## 4H-SiC (space group P63mc), Cl on C's site, 4H polytype, charge 0, Cs symmetry
r2SCAN results
average Cl–Si bond length over 2 bonds to the defect Cl: 2.223 Å
net μ_spin: 1 μB